TiVB4 in P6/mmm, temperature: 1600
functional: PET-MAD
linear thermal expansivity α averaged over 300–1600 K in MD with a foundation potential: 10.4 10⁻⁶/K
axial CTE anisotropy α_max − α_min (300–1600 K, universal MLIP MD): 5.6 10⁻⁶/K